Computed values

Compound & Space group & Method & ΔE_f [eV atom⁻¹] \\
\hline
Ba₈IrAu₂ & C2/m, no. 12 & r2SCAN+rVV10 & -0.33 \\